Calculated properties

(10-10) FeCsF6 surface (space group No. 148) | r²SCAN+U (remark: perhaps lowered by a distortion) | surface energy: 0.11 J/m²
(10-10) MoWB8 surface (space group No. 187) | DFT (r2SCAN) | surface energy: 2.92 J/m²
(0 0 1) Hg2GeSe4 surface (space group No. 121) | r²SCAN+rVV10 | surface energy: 0.32 J/m²
NiZnGa4 (space group P4/mmm), (101) surface, no spin | DFT-PBEsol (remark: perhaps lowered by a distortion) | surface energy: 0.92 J/m²
Sc2Cd2O (space group P-3m1), (01-11) surface | r²SCAN+rVV10 | surface energy: 1.14 J/m²
(0 1 0) CaMgO4 surface (space group No. 14) | r²SCAN+rVV10 | surface energy: 0.95 J/m²
(2 1 0) TiSr2GeO6 surface (space group No. 225) | DFT (r2SCAN) | surface energy: 1.22 J/m²
(2 2 -1) La4Sr3O9 surface (space group No. 9) | DFT (r2SCAN) | surface energy: 0.87 J/m²
(1 0 -1) WO3 surface (space group No. 5) | DFT (r2SCAN) | surface energy: 0.59 J/m²
Hf3C2O (space group P-3m1), (0001) surface | DFT (r2SCAN) | surface energy: 1.09 J/m²
(1 0 0) LaSiN2H surface (space group No. 29) | DFT-PBEsol | surface energy: 1.35 J/m²
(10-10) Al2Ga3ZnAs6 surface (space group No. 157) | DFT (r2SCAN) | surface energy: 0.67 J/m²
(11-23) Cu3K2Se3 surface (space group No. 193) | r²SCAN+rVV10 | surface energy: 0.40 J/m²
(1 0 -1) ZnNa4O3 surface (space group No. 9) | DFT (r2SCAN) | surface energy: 0.58 J/m²
Sn(TeO3)2 (space group P21/c), (001) surface | r²SCAN+rVV10 | surface energy: 0.85 J/m²
(1 0 0) NbTa2B2 surface (space group No. 65) | DFT (r2SCAN) | surface energy: 3.49 J/m²
(4 0 1) Bi4AsO4Te surface (space group No. 65) | DFT (r2SCAN) (remark: perhaps lowered by a distortion) | surface energy: 0.31 J/m²
Hg2WO4 (space group P21/c), (111) surface | DFT (r2SCAN) | surface energy: 0.38 J/m²
(02-21) Cd3Mg5Ag2I18 surface (space group No. 150) | r²SCAN+rVV10 (remark: perhaps lowered by a distortion) | surface energy: 0.23 J/m²
Pb3Th5O4 (space group P4/mmm), (104) surface | DFT (r2SCAN) | surface energy: 0.85 J/m²
(1 1 0) Zr3Al4O12 surface (space group No. 125) | DFT (r2SCAN) | surface energy: 1.55 J/m²
(1 0 0) PdK2P2 surface (space group No. 63) | r²SCAN+rVV10 | surface energy: 0.56 J/m²
(2 1 0) GaAuCa surface (space group No. 62) | DFT (r2SCAN) | surface energy: 0.92 J/m²
(11-26) LiNbO3-type TiNiO3 surface | DFT (r2SCAN) (remark: may be polar) | surface energy: 1.54 J/m²
MgAl3Si5 (space group P-43m), (100) surface | DFT (r2SCAN) | surface energy: 0.87 J/m²
(1 0 0) BF6P surface (space group No. 19) | r²SCAN+rVV10 | surface energy: 0.07 J/m²
(2 2 1) In4AuPt3Mg4Li4 surface (space group No. 215) | DFT-PBEsol | surface energy: 1.09 J/m²
(2 1 1) Ta2Ca2O6F surface (space group No. 227) | r²SCAN+rVV10 (remark: perhaps lowered by a distortion) | surface energy: 1.16 J/m²
(1 0 -1) BiPbBa2O6 surface (space group No. 12) | DFT (r2SCAN) | surface energy: 0.66 J/m²
(11-20) NaGeN surface (space group No. 160) | r²SCAN+rVV10 | surface energy: 0.97 J/m²
(10-10) MgKAsO4 surface (space group No. 173) | DFT (r2SCAN) | surface energy: 0.81 J/m²
(2 0 1) TiSi39C40 surface (space group No. 6) | DFT (r2SCAN) (remark: may be polar) | surface energy: 3.66 J/m²